Computed values

| Compound | Space group | Case | Theory | V/N [Å³/atom] |
|---|---|---|---|---|
| ZrCaP2 | R-3m, No. 166 | - | BLYP | 22.3 |
| Mo2W3 | C2/m, No. 12 | (001) biaxial strain, ε = +0.8% | GGA-PBEsol | 15.7 |